Calculated properties

We ran DFT-r2SCAN on Zr2N2O (I4/mmm) and found that its volume per atom is 17.8 Å³ per atom. When an atomically thin sheet of AlCl3 (+1% biaxial strain in its plane) is calculated with PET-OMat-S (machine-learned potential) (remark: without LO-TO splitting), the maximum zone-center phonon frequency (no LO-TO splitting) is 463 1/cm. When orthorhombic MnSeTe$_3$Zn$_3$ (Amm2, #38) (at 4 GPa) is calculated with DFT-PBE, the magnetic moment per atom is 0.62 μ_B/atom. We ran PBE+D4 on trigonal ordered In$_{0.5}$Ga$_{0.5}$S$_{0.25}$Se$_{0.75}$ (P3m1, #156) (+1% uniaxial strain parallel to [1$\bar{1}$00]) and found that its theoretical band gap E$_g$ is 0.33 eV.